DFT results

Formula	Symmetry	Functional	Remark	Result
tetragonal ordered Mo$_{2.5}$W$_{0.5}$Co	P-4m2, #115	HSE12s	doubtful	energy relative to the composition-weighted average of Mo$_3$Co and W$_3$Co in their Pm-3n forms -3.03 meV atom⁻¹
MoW5Co2	P-4m2	DFT (PBEsol)	-	energy relative to the composition-weighted average of Mo$_3$Co and W$_3$Co in their Pm-3n forms -2.334 meV atom⁻¹; ν$_{VRH}$ 0.297; speed of sound (longitudinal, polycrystalline) 5.423 km s⁻¹; S-wave velocity of the polycrystalline material 2.914 km s⁻¹; Debye temperature Θ$_D$ from the average sound velocity 398.5 K